1. monoclinic ZrO2 (P21/c), Al on Zr's site next to C on O's site, charge +2, spin 1/2, on the O site with 3 Zr at a mean 2.09 Å, about C1 symmetry, nucleus: Zr with 7 O at 2.08 to 2.30 Å, 3.21 Å from the atom with the most spin: PBEsol on HSE06 geometries (remark: the isotropic part is numerically unsure by about 3 MHz; the isotropic part lacks core polarization) isotropic hyperfine parameter a for zirconium-91 -23.7 MHz